DFT results

La2PdPt6B (space group R-3m, no. 166) by r²SCAN => average QTAIM atomic volume of La 20.5 Å³, average QTAIM atomic volume of Pd 17.9 Å³, average QTAIM atomic volume of Pt 20.6 Å³, average QTAIM atomic volume of B 5.2 Å³
Ca2MgRh4P3 (space group P-4m2, no. 115) by r²SCAN => nearest-neighbour Rh–P distance 2.25 Å, nearest-neighbour Mg–Rh distance 2.52 Å, nearest-neighbour Ca–Rh distance 3.02 Å
AgCuSnTe3 (space group P21/m, no. 11) by r2SCAN+rVV10 (remark: metallic, and in good metals electrons carry most of the heat) => B/G ratio 3.56, speed of sound (longitudinal) 2.82 km s⁻¹, transverse acoustic velocity 1.27 km s⁻¹, Debye sound velocity vD 1.44 km s⁻¹, Debye temperature TD 144 K, κph,min 0.34 W/m-K
Rb2SeOF4 (space group Cmcm, no. 63) by r²SCAN => average partial charge on rubidium by Bader partitioning 0.92 e, average partial charge on selenium by Bader partitioning 2.21 e, average partial charge on oxygen by Bader partitioning -1.10 e, average partial charge on fluorine by Bader partitioning -0.73 e
MoSeS (space group P-3m1) by r2SCAN+rVV10 => principal component of the electric field gradient at the molybdenum site -7.15 ×10²¹ V/m², EFG asymmetry (Mo) 0.00, magnitude of CQ(Mo) 3.81 MHz, highest NQR transition frequency for Mo 1.14 MHz, principal component of the electric field gradient at the selenium site -10.9 ×10²¹ V/m², EFG asymmetry (Se) 0.00
G-phase Hf6Co7Al16 by r²SCAN => principal component of the electric field gradient at the hafnium site 18.7 ×10²¹ V/m², EFG asymmetry (Hf) 0.00, magnitude of CQ(Hf) 1523 MHz, highest NQR transition frequency for Hf 326 MHz
Rb2KPaSe4 (space group P2/m) by r2SCAN+rVV10 shifted to the HSE06 gap => long-wavelength refractive index 2.17, high-frequency dielectric constant 4.69, n(589 nm) 2.33, birefringence in the long-wavelength limit 0.221, optical anisotropy Δn (589 nm) 0.294, direct optical absorption onset E_onset at 1 μm⁻¹ 2.62 eV
Cs2CaF4 (space group I4/mmm, no. 139) by r²SCAN => first-order pressure coefficient of the electronic gap 130 meV/GPa, calculated hydrostatic deformation potential of the gap (dE_g/dlnV) -4.90 eV, calculated direct band gap deformation potential ∂Eg,dir/∂ln V -5.17 eV, K 37.8 GPa
TiNbPd4 (space group Pmmm, no. 47) by r²SCAN => principal component of the electric field gradient at the titanium site 1.71 ×10²¹ V/m², EFG asymmetry (Ti) 0.42, magnitude of CQ(Ti) 10.2 MHz, highest NQR transition frequency for Ti 2.14 MHz, principal component of the electric field gradient at the niobium site -3.68 ×10²¹ V/m², EFG asymmetry (Nb) 0.53
C12H14CaN8 (space group P21/c, no. 14) by r2SCAN+rVV10 => elastic constant C44 11.0 GPa, elastic constant C55 5.4 GPa, elastic constant C66 5.2 GPa, elastic constant C15 2.4 GPa, elastic constant C25 0.5 GPa, elastic constant C35 -4.3 GPa
CaIr2GaGe (space group P4/nmm) by r²SCAN => interband ε2 at 0.5 eV 45, interband ε2 at 0.75 eV 50, interband ε2 at 1 eV 35, interband ε2 at 1.25 eV 25, interband ε2 at 1.5 eV 23, interband ε2 at 2 eV 20
Sr2EuTeO6 (space group P21/c, no. 14) by r²SCAN => formation enthalpy -2.54 eV/atom
La8IrGe2 (space group C2/m, no. 12) by r²SCAN => La 5d projected DOS at the Fermi level (states/eV per La atom) 0.80, La 4f projected DOS at the Fermi level (states/eV per La atom) 0.078, Ir 5d projected DOS at the Fermi level (states/eV per Ir atom) 0.13, Ge 4s projected DOS at the Fermi level (states/eV per Ge atom) 0.019, Ge 4p projected DOS at the Fermi level (states/eV per Ge atom) 0.23
Pd5ZnAl4 (space group P4/mmm, no. 123) by r²SCAN => interband ε2 at 3 eV 6.0, interband ε2 at 5 eV 5.5
HfTiZn2In (space group Amm2, no. 38) by r²SCAN => occupation n_5s per In atom 1.2, In 5s-band center vs. EF (occupied states) -6.29 eV, occupation n_5p per In atom 2.7, In 5p-band center vs. EF (occupied states) -2.93 eV
SrGa7 (space group C2/m) by r²SCAN => formation enthalpy -0.16 eV/atom
MnIn3O6 (space group R-3) by r2SCAN+U => B/G ratio 2.56, speed of sound (longitudinal) 6.18 km s⁻¹, transverse acoustic velocity 3.13 km s⁻¹, Debye sound velocity vD 3.51 km s⁻¹, Debye temperature TD 451 K, κph,min 1.3 W/m-K
Ti3Co4In (space group P4/mmm, no. 123) by r²SCAN => nearest-neighbour Ti–Co distance 2.55 Å, nearest-neighbour Co–In distance 2.67 Å
Co2VO3(PO4) (space group Cm) by r2SCAN+U => B/G ratio 2.82, speed of sound (longitudinal) 6.75 km s⁻¹, transverse acoustic velocity 3.31 km s⁻¹, Debye sound velocity vD 3.72 km s⁻¹, Debye temperature TD 492 K, κph,min 1.5 W/m-K
Zr3GaN (space group Cmcm, no. 63) by r²SCAN => elastic constant C44 93.6 GPa, elastic constant C55 114 GPa, elastic constant C66 128 GPa
CsLiCuP (space group R3m, no. 160) by r²SCAN => nearest-neighbour Cu–P distance 2.40 Å, nearest-neighbour Li–P distance 2.44 Å, nearest-neighbour Cs–Li distance 3.30 Å
Pd6Ag5Ga (space group Immm, no. 71) by r²SCAN => nearest-neighbour Pd–Ga distance 2.55 Å, nearest-neighbour Pd–Ag distance 2.70 Å
CrAsS4 (space group C2/m, no. 12) by r2SCAN+rVV10 shifted to the HSE06 gap => index of refraction at 589 nm for light polarized 9° from the c-axis 3.36, n(589 nm) nearly ⊥ bc 2.95, refractive index at 589 nm nearly normal to the ac plane 3.63
MgRhGe (space group I4/mmm, no. 139) by r²SCAN => interband ε2 at 3 eV 15, interband ε2 at 5 eV 7.8
Ba3La7Cr7Ti3O30 (space group P1) by r2SCAN+U => total magnetic moment per atom 0.06 μB/atom
Ti3TaN2 (space group Cmcm) by r²SCAN => ρλ along the worst axis 23.9 ×10⁻¹⁶ Ω m²
Sc2Ni3Zn (space group P63/mmc, no. 194) by r²SCAN => R at λ = 450 nm 56 %, R at λ = 550 nm 63 %, R at λ = 633 nm 69 %, R at λ = 650 nm 69 %
C5H13NO (space group P212121, no. 19) by r2SCAN+rVV10 => magnitude of CQ(N) 3.79 MHz, highest NQR transition frequency for N 3.17 MHz
ZrNiRuZn (space group Pmmm, no. 47) by r²SCAN => average QTAIM atomic volume of Zr 12.4 Å³, average QTAIM atomic volume of Ni 14.3 Å³, average QTAIM atomic volume of Ru 18.3 Å³, average QTAIM atomic volume of Zn 12.9 Å³
VGaAl2 (space group I4/mmm, no. 139) by r²SCAN => calculated E_gap 0.00 eV
CePt2Ge2 (space group P4/nmm, no. 129) by r²SCAN => Fermi-level density of states 0.59 per eV per atom
Hf2FeZn (space group P4/mmm, no. 123) by r²SCAN => interband ε2 at 3 eV 18, interband ε2 at 5 eV 10